Computed values

Within r2SCAN meta-GGA, Mn2FeAl [Pmmm] is found to have a hyperbolic spectral bandwidth Δ(ħω) of 0.00 eV and a mean imaginary dielectric constant ε₂ due to interband transitions at wavelengths of 800 to 2500 nm of 46.